Simulation summary

* GdAlO3 perovskite (space group Pnma): DFT-HSE06 (remark: without scattering by spins) lattice thermal conductivity κ_a at room temperature (Boltzmann transport, HSE06 hybrid functional) 8.58 W/mK, bb component of the lattice thermal conductivity tensor at room temperature (BTE with HSE06 force constants) 10.30 W/mK, component of the lattice thermal conductivity tensor along c at room temperature (DFT-HSE06, BTE) 10.97 W/mK, Tr(κ_L)/3 of the isotope-pure crystal at room temperature from the phonon Boltzmann equation with HSE06 10.03 W/mK, lattice thermal conductivity (LTC) along the highest-LTC direction, HSE06-BTE, 300 K 10.97 W/mK
* double perovskite In2MnNiO6, gap: G0W0, wavelength: 248, period: 100, width: 30, height: 150: r2SCAN+U with the gap of VASP's G0W0@r2SCAN, with independent particles n (film, λ = 248 nm) 2.32, film k at 248 nm 1.11